DFT results

1. cubic Laves phase CaPd2, structure optimized with r2SCAN: LAK + Boltzmann transport with a constant mean free path (remark: not checked against measurements) transverse orbital magnetoresistance Δρ/ρ (averaged over three axes, with field times mean free path at 100 T nm) 2.2 %, transverse orbital magnetoresistance Δρ/ρ (averaged over three axes, with field times mean free path at 1000 T nm) 70 %, longitudinal orbital magnetoresistance Δρ/ρ (averaged over three axes, with field times mean free path at 100 T nm) 1.2 %, longitudinal orbital magnetoresistance Δρ/ρ (averaged over three axes, with field times mean free path at 1000 T nm) 25 %
2. ilmenite AgBiO3, structure optimized with r2SCAN: r2SCAN + SOC + Boltzmann transport with a constant mean free path (remark: not checked against measurements; its Fermi surface is small, so slight doping could change this greatly) transverse orbital magnetoresistance Δρ/ρ (averaged over three axes, with field times mean free path at 100 T nm) 0.90 %, transverse orbital magnetoresistance Δρ/ρ (averaged over three axes, with field times mean free path at 1000 T nm) 43 %, longitudinal orbital magnetoresistance Δρ/ρ (averaged over three axes, with field times mean free path at 100 T nm) 0.34 %, longitudinal orbital magnetoresistance Δρ/ρ (averaged over three axes, with field times mean free path at 1000 T nm) 10 %
3. hexagonal Laves phase MoBe2, structure optimized with r2SCAN: r2SCAN + SOC + Boltzmann transport with a constant mean free path (remark: not checked against measurements) transverse orbital magnetoresistance Δρ/ρ (averaged over three axes, with field times mean free path at 100 T nm) 2.5 %, transverse orbital magnetoresistance Δρ/ρ (averaged over three axes, with field times mean free path at 1000 T nm) 63 %, longitudinal orbital magnetoresistance Δρ/ρ (averaged over three axes, with field times mean free path at 100 T nm) 1.0 %, longitudinal orbital magnetoresistance Δρ/ρ (averaged over three axes, with field times mean free path at 1000 T nm) 19 %
4. La3V2N6 in I4/mmm, r2SCAN structure: PBEsol + Boltzmann transport with a constant mean free path (remark: not checked against measurements) transverse orbital magnetoresistance Δρ/ρ (averaged over three axes, with field times mean free path at 100 T nm) 1.5 %, transverse orbital magnetoresistance Δρ/ρ (averaged over three axes, with field times mean free path at 1000 T nm) 39 %, longitudinal orbital magnetoresistance Δρ/ρ (averaged over three axes, with field times mean free path at 100 T nm) 0.63 %, longitudinal orbital magnetoresistance Δρ/ρ (averaged over three axes, with field times mean free path at 1000 T nm) 9.0 %
5. LuNi in Pnma, r2SCAN structure, axes b < c < a: LAK + Boltzmann transport with a constant mean free path (remark: not checked against measurements) transverse orbital magnetoresistance Δρ/ρ (averaged over three axes, with field times mean free path at 100 T nm) 1.0 %, transverse orbital magnetoresistance Δρ/ρ (averaged over three axes, with field times mean free path at 1000 T nm) 31 %, longitudinal orbital magnetoresistance Δρ/ρ (averaged over three axes, with field times mean free path at 100 T nm) 0.64 %, longitudinal orbital magnetoresistance Δρ/ρ (averaged over three axes, with field times mean free path at 1000 T nm) 17 %
6. YRu2Ge2 in I4/mmm, structure optimized with r2SCAN: r2SCAN + SOC + Boltzmann transport with a constant mean free path (remark: not checked against measurements) transverse orbital magnetoresistance Δρ/ρ (averaged over three axes, with field times mean free path at 100 T nm) 0.36 %, transverse orbital magnetoresistance Δρ/ρ (averaged over three axes, with field times mean free path at 1000 T nm) 15 %, longitudinal orbital magnetoresistance Δρ/ρ (averaged over three axes, with field times mean free path at 100 T nm) 0.11 %, longitudinal orbital magnetoresistance Δρ/ρ (averaged over three axes, with field times mean free path at 1000 T nm) 4.7 %
7. LaIrSi3 in I4mm, structure optimized with r2SCAN: LAK + Boltzmann transport with a constant mean free path (remark: not checked against measurements) transverse orbital magnetoresistance Δρ/ρ (averaged over three axes, with field times mean free path at 100 T nm) 0.79 %, transverse orbital magnetoresistance Δρ/ρ (averaged over three axes, with field times mean free path at 1000 T nm) 30 %, longitudinal orbital magnetoresistance Δρ/ρ (averaged over three axes, with field times mean free path at 100 T nm) 0.33 %, longitudinal orbital magnetoresistance Δρ/ρ (averaged over three axes, with field times mean free path at 1000 T nm) 11 %
8. hcp Cd in P6_3/mmc, structure optimized with r2SCAN: PBEsol + Boltzmann transport with a constant mean free path (remark: not checked against measurements) transverse orbital magnetoresistance Δρ/ρ (averaged over three axes, with field times mean free path at 100 T nm) 1.8 %, transverse orbital magnetoresistance Δρ/ρ (averaged over three axes, with field times mean free path at 1000 T nm) 37 %, longitudinal orbital magnetoresistance Δρ/ρ (averaged over three axes, with field times mean free path at 100 T nm) 0.52 %, longitudinal orbital magnetoresistance Δρ/ρ (averaged over three axes, with field times mean free path at 1000 T nm) 12 %
9. Li2CdPb in Fm-3m, structure optimized with r2SCAN: r2SCAN + SOC + Boltzmann transport with a constant mean free path (remark: not checked against measurements) transverse orbital magnetoresistance Δρ/ρ (averaged over three axes, with field times mean free path at 100 T nm) 0.47 %, transverse orbital magnetoresistance Δρ/ρ (averaged over three axes, with field times mean free path at 1000 T nm) 22 %, longitudinal orbital magnetoresistance Δρ/ρ (averaged over three axes, with field times mean free path at 100 T nm) 0.12 %, longitudinal orbital magnetoresistance Δρ/ρ (averaged over three axes, with field times mean free path at 1000 T nm) 5.7 %
10. La2NiGa10 in I4/mmm, structure optimized with r2SCAN: r2SCAN + SOC + Boltzmann transport with a constant mean free path (remark: not checked against measurements) transverse orbital magnetoresistance Δρ/ρ (averaged over three axes, with field times mean free path at 100 T nm) 8.7 %, transverse orbital magnetoresistance Δρ/ρ (averaged over three axes, with field times mean free path at 1000 T nm) 200 %, longitudinal orbital magnetoresistance Δρ/ρ (averaged over three axes, with field times mean free path at 100 T nm) 4.1 %, longitudinal orbital magnetoresistance Δρ/ρ (averaged over three axes, with field times mean free path at 1000 T nm) 37 %
11. LaPdSn in P-62m, r2SCAN structure: r2SCAN + Boltzmann transport with a constant mean free path (remark: not checked against measurements) transverse orbital magnetoresistance Δρ/ρ (averaged over three axes, with field times mean free path at 100 T nm) 1.0 %, transverse orbital magnetoresistance Δρ/ρ (averaged over three axes, with field times mean free path at 1000 T nm) 57 %, longitudinal orbital magnetoresistance Δρ/ρ (averaged over three axes, with field times mean free path at 100 T nm) 0.10 %, longitudinal orbital magnetoresistance Δρ/ρ (averaged over three axes, with field times mean free path at 1000 T nm) 1.9 %
12. NbRhP in Pnma, geometry optimized at the r²SCAN level, axis convention b < a < c: LAK + Boltzmann transport with a constant mean free path (remark: not checked against measurements) transverse orbital magnetoresistance Δρ/ρ (averaged over three axes, with field times mean free path at 100 T nm) 2.1 %, transverse orbital magnetoresistance Δρ/ρ (averaged over three axes, with field times mean free path at 1000 T nm) 55 %, longitudinal orbital magnetoresistance Δρ/ρ (averaged over three axes, with field times mean free path at 100 T nm) 1.6 %, longitudinal orbital magnetoresistance Δρ/ρ (averaged over three axes, with field times mean free path at 1000 T nm) 33 %
13. Ba3Pt4Al4 in Cmcm, geometry optimized at the r²SCAN level, axis convention b < a < c: PBEsol + Boltzmann transport with a constant mean free path (remark: not checked against measurements) transverse orbital magnetoresistance Δρ/ρ (averaged over three axes, with field times mean free path at 100 T nm) 4.8 %, transverse orbital magnetoresistance Δρ/ρ (averaged over three axes, with field times mean free path at 1000 T nm) 86 %, longitudinal orbital magnetoresistance Δρ/ρ (averaged over three axes, with field times mean free path at 100 T nm) 2.3 %, longitudinal orbital magnetoresistance Δρ/ρ (averaged over three axes, with field times mean free path at 1000 T nm) 30 %
14. W2NiB2 in Immm, crystal structure from r²SCAN, cell edges a, b, c in order of increasing length: PBEsol + Boltzmann transport with a constant mean free path (remark: not checked against measurements) transverse orbital magnetoresistance Δρ/ρ (averaged over three axes, with field times mean free path at 100 T nm) 3.1 %, transverse orbital magnetoresistance Δρ/ρ (averaged over three axes, with field times mean free path at 1000 T nm) 75 %, longitudinal orbital magnetoresistance Δρ/ρ (averaged over three axes, with field times mean free path at 100 T nm) 1.4 %, longitudinal orbital magnetoresistance Δρ/ρ (averaged over three axes, with field times mean free path at 1000 T nm) 26 %
15. Ti2Ag in I4/mmm, structure optimized with r2SCAN: HSE06 + Boltzmann transport with a constant mean free path (remark: not checked against measurements) transverse orbital magnetoresistance Δρ/ρ (averaged over three axes, with field times mean free path at 100 T nm) 0.24 %, transverse orbital magnetoresistance Δρ/ρ (averaged over three axes, with field times mean free path at 1000 T nm) 13 %, longitudinal orbital magnetoresistance Δρ/ρ (averaged over three axes, with field times mean free path at 100 T nm) 0.21 %, longitudinal orbital magnetoresistance Δρ/ρ (averaged over three axes, with field times mean free path at 1000 T nm) 11 %
16. Mg2Ru5B4 in Pbam, after r2SCAN structural relaxation, unit cell with c < a < b: HSE06 + Boltzmann transport with a constant mean free path (remark: not checked against measurements) transverse orbital magnetoresistance Δρ/ρ (averaged over three axes, with field times mean free path at 100 T nm) 2.3 %, transverse orbital magnetoresistance Δρ/ρ (averaged over three axes, with field times mean free path at 1000 T nm) 50 %, longitudinal orbital magnetoresistance Δρ/ρ (averaged over three axes, with field times mean free path at 100 T nm) 0.76 %, longitudinal orbital magnetoresistance Δρ/ρ (averaged over three axes, with field times mean free path at 1000 T nm) 15 %
17. Pd5SnP in P4/mmm, structure optimized with r2SCAN: HSE06 + Boltzmann transport with a constant mean free path (remark: not checked against measurements) transverse orbital magnetoresistance Δρ/ρ (averaged over three axes, with field times mean free path at 100 T nm) 0.93 %, transverse orbital magnetoresistance Δρ/ρ (averaged over three axes, with field times mean free path at 1000 T nm) 35 %, longitudinal orbital magnetoresistance Δρ/ρ (averaged over three axes, with field times mean free path at 100 T nm) 0.57 %, longitudinal orbital magnetoresistance Δρ/ρ (averaged over three axes, with field times mean free path at 1000 T nm) 16 %
18. ScAgSn in P-62m, structure optimized with r2SCAN: HSE06 + Boltzmann transport with a constant mean free path (remark: not checked against measurements) transverse orbital magnetoresistance Δρ/ρ (averaged over three axes, with field times mean free path at 100 T nm) 1.4 %, transverse orbital magnetoresistance Δρ/ρ (averaged over three axes, with field times mean free path at 1000 T nm) 78 %, longitudinal orbital magnetoresistance Δρ/ρ (averaged over three axes, with field times mean free path at 100 T nm) 0.40 %, longitudinal orbital magnetoresistance Δρ/ρ (averaged over three axes, with field times mean free path at 1000 T nm) 11 %
19. V3GeN in Cmcm, r2SCAN cell and atomic positions, with b > c > a: HSE06 + Boltzmann transport with a constant mean free path (remark: not checked against measurements; a lower, magnetic state may exist) transverse orbital magnetoresistance Δρ/ρ (averaged over three axes, with field times mean free path at 100 T nm) 1.8 %, transverse orbital magnetoresistance Δρ/ρ (averaged over three axes, with field times mean free path at 1000 T nm) 37 %, longitudinal orbital magnetoresistance Δρ/ρ (averaged over three axes, with field times mean free path at 100 T nm) 0.73 %, longitudinal orbital magnetoresistance Δρ/ρ (averaged over three axes, with field times mean free path at 1000 T nm) 13 %
20. NaPb3 in Pm-3m, structure optimized with r2SCAN: LAK + Boltzmann transport with a constant mean free path (remark: not checked against measurements) transverse orbital magnetoresistance Δρ/ρ (averaged over three axes, with field times mean free path at 100 T nm) 2.2 %, transverse orbital magnetoresistance Δρ/ρ (averaged over three axes, with field times mean free path at 1000 T nm) 42 %, longitudinal orbital magnetoresistance Δρ/ρ (averaged over three axes, with field times mean free path at 100 T nm) 1.0 %, longitudinal orbital magnetoresistance Δρ/ρ (averaged over three axes, with field times mean free path at 1000 T nm) 19 %
21. LaPt5 in P6/mmm, structure optimized with r2SCAN: LAK + Boltzmann transport with a constant mean free path (remark: not checked against measurements) transverse orbital magnetoresistance Δρ/ρ (averaged over three axes, with field times mean free path at 100 T nm) 3.5 %, transverse orbital magnetoresistance Δρ/ρ (averaged over three axes, with field times mean free path at 1000 T nm) 66 %, longitudinal orbital magnetoresistance Δρ/ρ (averaged over three axes, with field times mean free path at 100 T nm) 1.9 %, longitudinal orbital magnetoresistance Δρ/ρ (averaged over three axes, with field times mean free path at 1000 T nm) 24 %
22. Pd5InP in P4/mmm, r2SCAN structure: LAK + Boltzmann transport with a constant mean free path (remark: not checked against measurements) transverse orbital magnetoresistance Δρ/ρ (averaged over three axes, with field times mean free path at 100 T nm) 1.0 %, transverse orbital magnetoresistance Δρ/ρ (averaged over three axes, with field times mean free path at 1000 T nm) 39 %, longitudinal orbital magnetoresistance Δρ/ρ (averaged over three axes, with field times mean free path at 100 T nm) 0.24 %, longitudinal orbital magnetoresistance Δρ/ρ (averaged over three axes, with field times mean free path at 1000 T nm) 9.1 %
23. shandite-type Pd3Pb2Se2, structure optimized with r2SCAN: r2SCAN + SOC + Boltzmann transport with a constant mean free path (remark: not checked against measurements) transverse orbital magnetoresistance Δρ/ρ (averaged over three axes, with field times mean free path at 100 T nm) 2.5 %, transverse orbital magnetoresistance Δρ/ρ (averaged over three axes, with field times mean free path at 1000 T nm) 86 %, longitudinal orbital magnetoresistance Δρ/ρ (averaged over three axes, with field times mean free path at 100 T nm) 1.0 %, longitudinal orbital magnetoresistance Δρ/ρ (averaged over three axes, with field times mean free path at 1000 T nm) 20 %
24. YNb6Sn6 in P6/mmm, r2SCAN structure: r2SCAN + Boltzmann transport with a constant mean free path (remark: not checked against measurements) transverse orbital magnetoresistance Δρ/ρ (averaged over three axes, with field times mean free path at 100 T nm) 4.3 %, transverse orbital magnetoresistance Δρ/ρ (averaged over three axes, with field times mean free path at 1000 T nm) 62 %, longitudinal orbital magnetoresistance Δρ/ρ (averaged over three axes, with field times mean free path at 100 T nm) 1.9 %, longitudinal orbital magnetoresistance Δρ/ρ (averaged over three axes, with field times mean free path at 1000 T nm) 16 %
25. YRu2P2 in I4/mmm, structure optimized with r2SCAN: LAK + Boltzmann transport with a constant mean free path (remark: not checked against measurements) transverse orbital magnetoresistance Δρ/ρ (averaged over three axes, with field times mean free path at 100 T nm) 0.74 %, transverse orbital magnetoresistance Δρ/ρ (averaged over three axes, with field times mean free path at 1000 T nm) 17 %, longitudinal orbital magnetoresistance Δρ/ρ (averaged over three axes, with field times mean free path at 100 T nm) 0.42 %, longitudinal orbital magnetoresistance Δρ/ρ (averaged over three axes, with field times mean free path at 1000 T nm) 10 %
26. Sn4As3 in R-3m, structure optimized with r2SCAN: r2SCAN + SOC + Boltzmann transport with a constant mean free path (remark: not checked against measurements; without dispersion, so weakly bound layers or chains may lie too far apart) transverse orbital magnetoresistance Δρ/ρ (averaged over three axes, with field times mean free path at 100 T nm) 4.7 %, transverse orbital magnetoresistance Δρ/ρ (averaged over three axes, with field times mean free path at 1000 T nm) 96 %, longitudinal orbital magnetoresistance Δρ/ρ (averaged over three axes, with field times mean free path at 100 T nm) 2.5 %, longitudinal orbital magnetoresistance Δρ/ρ (averaged over three axes, with field times mean free path at 1000 T nm) 48 %
27. La2Rh7 in R-3m, structure optimized with r2SCAN: r2SCAN + Boltzmann transport with a constant mean free path (remark: not checked against measurements) transverse orbital magnetoresistance Δρ/ρ (averaged over three axes, with field times mean free path at 100 T nm) 5.8 %, transverse orbital magnetoresistance Δρ/ρ (averaged over three axes, with field times mean free path at 1000 T nm) 90 %, longitudinal orbital magnetoresistance Δρ/ρ (averaged over three axes, with field times mean free path at 100 T nm) 2.9 %, longitudinal orbital magnetoresistance Δρ/ρ (averaged over three axes, with field times mean free path at 1000 T nm) 32 %
28. LaPd2Al2 in P4/nmm, r2SCAN structure: HSE06 + Boltzmann transport with a constant mean free path (remark: not checked against measurements) transverse orbital magnetoresistance Δρ/ρ (averaged over three axes, with field times mean free path at 100 T nm) 2.8 %, transverse orbital magnetoresistance Δρ/ρ (averaged over three axes, with field times mean free path at 1000 T nm) 71 %, longitudinal orbital magnetoresistance Δρ/ρ (averaged over three axes, with field times mean free path at 100 T nm) 1.4 %, longitudinal orbital magnetoresistance Δρ/ρ (averaged over three axes, with field times mean free path at 1000 T nm) 25 %
29. CaPtGe in Pnma, geometry optimized at the r²SCAN level, axis convention b < a < c: HSE06 + Boltzmann transport with a constant mean free path (remark: not checked against measurements) transverse orbital magnetoresistance Δρ/ρ (averaged over three axes, with field times mean free path at 100 T nm) 2.1 %, transverse orbital magnetoresistance Δρ/ρ (averaged over three axes, with field times mean free path at 1000 T nm) 35 %, longitudinal orbital magnetoresistance Δρ/ρ (averaged over three axes, with field times mean free path at 100 T nm) 0.80 %, longitudinal orbital magnetoresistance Δρ/ρ (averaged over three axes, with field times mean free path at 1000 T nm) 16 %
30. ScRh3C in Pm-3m, r2SCAN structure: r2SCAN + Boltzmann transport with a constant mean free path (remark: not checked against measurements; its Fermi surface is small, so slight doping could change this greatly) transverse orbital magnetoresistance Δρ/ρ (averaged over three axes, with field times mean free path at 100 T nm) 2.8 %, transverse orbital magnetoresistance Δρ/ρ (averaged over three axes, with field times mean free path at 1000 T nm) 110 %, longitudinal orbital magnetoresistance Δρ/ρ (averaged over three axes, with field times mean free path at 100 T nm) 0.49 %, longitudinal orbital magnetoresistance Δρ/ρ (averaged over three axes, with field times mean free path at 1000 T nm) 5.3 %
31. NbNiAs2 in Pnma, geometry optimized at the r²SCAN level, axis convention b < a < c: r2SCAN + Boltzmann transport with a constant mean free path (remark: not checked against measurements) transverse orbital magnetoresistance Δρ/ρ (averaged over three axes, with field times mean free path at 100 T nm) 2.1 %, transverse orbital magnetoresistance Δρ/ρ (averaged over three axes, with field times mean free path at 1000 T nm) 53 %, longitudinal orbital magnetoresistance Δρ/ρ (averaged over three axes, with field times mean free path at 100 T nm) 1.1 %, longitudinal orbital magnetoresistance Δρ/ρ (averaged over three axes, with field times mean free path at 1000 T nm) 25 %
32. YCo2Si2 in I4/mmm, structure optimized with r2SCAN: LAK + Boltzmann transport with a constant mean free path (remark: not checked against measurements) transverse orbital magnetoresistance Δρ/ρ (averaged over three axes, with field times mean free path at 100 T nm) 0.31 %, transverse orbital magnetoresistance Δρ/ρ (averaged over three axes, with field times mean free path at 1000 T nm) 12 %, longitudinal orbital magnetoresistance Δρ/ρ (averaged over three axes, with field times mean free path at 100 T nm) 0.15 %, longitudinal orbital magnetoresistance Δρ/ρ (averaged over three axes, with field times mean free path at 1000 T nm) 9.4 %